Within HSE06-D3(BJ)//r2SCAN+rVV10, the etch step (*O)3SiF + HF(g) + H2O(g) → (*O)2SiF2 + *OH + H2O(g) (HF breaking the Si-O back bond, with H2O as the proton's relay) on amorphous SiO2 with 1.4 free OH per nm² (at the Si that starts bonded to F at 1.58, O at 1.63, O at 1.63 and O at 1.65 Å, whose 1.65 Å bond breaks, 1.45 nm² cell) (remark: one patch of a glass that a learned potential made; one site of one small amorphous model; other bonds change too; the saddle covers only part of the step; the surface is metastable, as it has a lower form) is found to have a calculated thin-slab bandgap (transition state, surface states included) of 6.63 eV.